BaSi₅BO₂N₇ [P1], Clᵢ defect / r²SCAN, against HSE06's band edges / defect's donor level, below the conduction-band bottom 3.32 eV / defect's acceptor level, above the valence-band top 2.38 eV / defect's deepest level, from the nearer band edge 2.38 eV
Ca₂Pb₂MgSnTe₆ [C2/m], Hᵢ defect / r²SCAN+rVV10, against HSE06's band edges / defect's donor level, below the conduction-band bottom 0.71 eV / defect's acceptor level, above the valence-band top 0.35 eV / defect's deepest level, from the nearer band edge 0.35 eV / formation energy of interstitial H⁺ at the valence-band top 1.51 eV
Ga₂SbP [I4̄2d], Hᵢ defect / r²SCAN+rVV10, against HSE06's band edges / defect's donor level, below the conduction-band bottom 0.96 eV / defect's acceptor level, above the valence-band top 0.66 eV / defect's deepest level, from the nearer band edge 0.66 eV / formation energy of interstitial H⁺ at the valence-band top 1.43 eV
ZnAl₂S₄ [Fd3̄m], Hᵢ defect / r²SCAN, against HSE06's band edges / defect's donor level, below the conduction-band bottom 1.12 eV / defect's acceptor level, above the valence-band top 2.31 eV / defect's deepest level, from the nearer band edge 1.12 eV
HgZn₃Te₄ [I4̄2m], Hᵢ defect / r²SCAN, against HSE06's band edges / defect's donor level, below the conduction-band bottom 0.50 eV / defect's acceptor level, above the valence-band top 1.05 eV / defect's deepest level, from the nearer band edge 0.50 eV / formation energy of interstitial H⁺ at the valence-band top 1.04 eV
YBi₂Cu₃O₃Se₃ [Pmmn], Hᵢ defect / r²SCAN, against HSE06's band edges / defect's donor level, below the conduction-band bottom 0.75 eV / defect's acceptor level, above the valence-band top 1.03 eV / defect's deepest level, from the nearer band edge 0.75 eV / formation energy of interstitial H⁺ at the valence-band top 1.02 eV
HgBeTe₂ [P4̄m2], Hᵢ defect / r²SCAN+rVV10, against HSE06's band edges / defect's donor level, below the conduction-band bottom 0.66 eV / defect's acceptor level, above the valence-band top 0.55 eV / defect's deepest level, from the nearer band edge 0.55 eV / formation energy of interstitial H⁺ at the valence-band top 1.40 eV
tetragonal LaVO₄, Hᵢ defect / r²SCAN, against HSE06's band edges / defect's donor level, below the conduction-band bottom 1.00 eV / defect's deepest level, from the nearer band edge 1.00 eV / formation energy of interstitial H⁺ at the valence-band top, from H2 gas -2.17 eV
Li₂HgAl₂S₅ [C222₁], P(S) defect / r²SCAN, against HSE06's band edges / defect's donor level, below the conduction-band bottom 1.62 eV / defect's acceptor level, above the valence-band top 1.91 eV / defect's deepest level, from the nearer band edge 1.62 eV / peak energy of the acceptor's emission 1.36 eV / defect's classical barrier to capture 0.84 eV
Cu₂BeGeS₄ [I4̄2m], Hᵢ defect / r²SCAN, against HSE06's band edges / defect's donor level, below the conduction-band bottom 0.60 eV / defect's acceptor level, above the valence-band top 0.93 eV / defect's deepest level, from the nearer band edge 0.60 eV / formation energy of interstitial H⁺ at the valence-band top, from H2 gas 1.18 eV
GaAl₂N₃ [Cmc2₁], C(N) defect / r²SCAN+rVV10, against HSE06's band edges / defect's donor level, below the conduction-band bottom 4.06 eV / defect's acceptor level, above the valence-band top 1.61 eV / defect's deepest level, from the nearer band edge 1.61 eV / peak energy of the acceptor's emission 2.52 eV / defect's classical barrier to capture 2.33 eV
Lu₃CuSiSe₇ [P6₃], As(Se) defect / r²SCAN, against HSE06's band edges / defect's donor level, below the conduction-band bottom 2.24 eV / defect's acceptor level, above the valence-band top 0.66 eV / defect's deepest level, from the nearer band edge 0.66 eV / peak of the defect's emission 1.38 eV / defect's classical barrier to capture 1.14 eV
Si2H2S3 [Pnma], P on S's site / r²SCAN+rVV10, against HSE06's band edges / defect's donor level, below the conduction-band bottom 2.81 eV / defect's acceptor level, above the valence-band top 2.16 eV / defect's deepest level, from the nearer band edge 2.16 eV / peak energy of the acceptor's emission 1.63 eV / defect's classical barrier to capture 1.10 eV
BC₂N [Pmm2], Hᵢ defect / r²SCAN+rVV10, against HSE06's band edges / defect's donor level, below the conduction-band bottom 1.81 eV / defect's acceptor level, above the valence-band top 2.95 eV / defect's deepest level, from the nearer band edge 1.81 eV / formation energy of interstitial H⁺ at the valence-band top 2.63 eV
HgZnBr4 [I-4], S on Br's site / r²SCAN+rVV10, against HSE06's band edges / defect's donor level, below the conduction-band bottom 2.11 eV / defect's acceptor level, above the valence-band top 1.59 eV / defect's deepest level, from the nearer band edge 1.59 eV / peak of the defect's emission 1.05 eV / defect's classical barrier to capture 0.51 eV
LiZn₃InS₅ [P1], P(S) defect / r²SCAN+rVV10, against HSE06's band edges / defect's donor level, below the conduction-band bottom 2.65 eV / dopant acceptor level above the valence-band top 0.58 eV / defect's deepest level, from the nearer band edge 0.58 eV
Sm₆Ge₂RuS₁₄ [P3], Hᵢ defect / r²SCAN, against HSE06's band edges (remark: 4f levels left out) / defect's donor level, below the conduction-band bottom 0.85 eV / defect's deepest level, from the nearer band edge 0.85 eV / defect's acceptor level, above the valence-band top 1.37 eV / formation energy of interstitial H⁺ at the valence-band top 0.04 eV
SrBi₂O₆ [P3̄1m], Sn(Bi) defect / r²SCAN, against HSE06's band edges / defect's donor level, below the conduction-band bottom 1.63 eV / defect's acceptor level, above the valence-band top 1.31 eV / defect's deepest level, from the nearer band edge 1.31 eV
K3Er2(PO4)3 [C2/c], interstitial H / r²SCAN, against HSE06's band edges (remark: 4f levels left out) / defect's donor level, below the conduction-band bottom 2.82 eV / defect's acceptor level, above the valence-band top 4.09 eV / defect's deepest level, from the nearer band edge 2.82 eV / formation energy of interstitial H⁺ at the valence-band top, from H2 gas -1.92 eV
Au₃NbTe₄ [P4̄3m], Hᵢ defect / r²SCAN+rVV10, against HSE06's band edges / defect's donor level, below the conduction-band bottom 1.21 eV / defect's acceptor level, above the valence-band top 0.36 eV / defect's deepest level, from the nearer band edge 0.36 eV / formation energy of interstitial H⁺ at the valence-band top 1.45 eV
ZnAl2ZrN4 [Pc], Ni on Zr's site / r²SCAN, against HSE06's band edges / defect's donor level, below the conduction-band bottom 3.44 eV / defect's acceptor level, above the valence-band top 1.05 eV / depth of Ni's deepest level 1.48 eV
Cu₂SiSeS₂ [Cmc2₁], Hᵢ defect / r²SCAN, against HSE06's band edges / defect's donor level, below the conduction-band bottom 1.41 eV / defect's acceptor level, above the valence-band top 0.81 eV / defect's deepest level, from the nearer band edge 0.81 eV / formation energy of interstitial H⁺ at the valence-band top 0.97 eV
GeSi₃O₈ [P3₂21], N(O) defect / r²SCAN, against HSE06's band edges / defect's donor level, below the conduction-band bottom 6.78 eV / depth of N's deepest level 3.34 eV / defect's acceptor level, above the valence-band top 3.63 eV
Sc₂O₂S [P6₃/mmc], Cr(Sc) defect / r²SCAN, against HSE06's band edges / defect's donor level, below the conduction-band bottom 2.95 eV / defect's acceptor level, above the valence-band top 2.30 eV / defect's deepest level, from the nearer band edge 0.88 eV
LiNbO3-type MgTiO₃, V(O) defect / r²SCAN, against HSE06's band edges / defect's donor level, below the conduction-band bottom 0.95 eV / defect's deepest level, from the nearer band edge 1.48 eV
YBi₃O₆ [R3̄], Pb(Bi) defect / r²SCAN, against HSE06's band edges / defect's donor level, below the conduction-band bottom 2.46 eV / defect's deepest level, from the nearer band edge 1.05 eV / defect's acceptor level, above the valence-band top 1.05 eV
BeCN₂ [Cmc2₁], Hᵢ defect / a hydrogen-like model (on r²SCAN+rVV10's band mass) (remark: a hydrogen-like estimate) / defect's donor level, below the conduction-band bottom 0.13 eV / defect's deepest level, from the nearer band edge 0.13 eV
K3TlNbO3F3 [I4mm], K vacancy / r²SCAN+rVV10, against HSE06's band edges / defect's donor level, below the conduction-band bottom 1.86 eV / defect's acceptor level, above the valence-band top 1.06 eV / defect's deepest level, from the nearer band edge 1.06 eV
Na2SiO3 [Cmc21], interstitial H / r²SCAN, against HSE06's band edges / defect's donor level, below the conduction-band bottom 1.62 eV / defect's acceptor level, above the valence-band top 4.13 eV / defect's deepest level, from the nearer band edge 1.62 eV / formation energy of interstitial H⁺ at the valence-band top, from H2 gas -1.45 eV
SiSe [P21/c], interstitial H / r²SCAN+rVV10, against HSE06's band edges / defect's donor level, below the conduction-band bottom 0.73 eV / defect's acceptor level, above the valence-band top 0.30 eV / defect's deepest level, from the nearer band edge 0.30 eV / formation energy of interstitial H⁺ at the valence-band top 1.43 eV
ZrTaN₃ [Pnma], Hᵢ defect / a hydrogen-like model (on r²SCAN's band mass) (remark: a hydrogen-like estimate) / defect's donor level, below the conduction-band bottom 0.03 eV / defect's deepest level, from the nearer band edge 0.03 eV
CuMgPS₄ [I4̄], Ni(Cu) defect / r²SCAN, against HSE06's band edges / defect's donor level, below the conduction-band bottom 2.36 eV / defect's acceptor level, above the valence-band top 2.24 eV / defect's deepest level, from the nearer band edge 1.03 eV / peak energy of the acceptor's emission 1.95 eV / defect's classical barrier to capture 3.21 eV